{"compound": "Pd2Au3In2Sb3", "space_group": "P2/m", "method": "DFT (PBE)", "remark": "doubtful: it includes the strain energy of another functional's geometry", "formation energy [eV per atom]": -0.06}
{"compound": "Ta3Si5", "space_group": "P4/mmm", "method": "DFT (PBEsol)", "formation energy [eV per atom]": 0.00}
{"compound": "Zn3SeTe2", "space_group": "Cmc2_1", "method": "DFT (PBE)", "formation energy [eV per atom]": -0.53}
{"compound": "MoGa7", "space_group": "Fm-3m", "method": "PET-OMat-S (machine-learned potential)", "formation energy [eV per atom]": 0.10}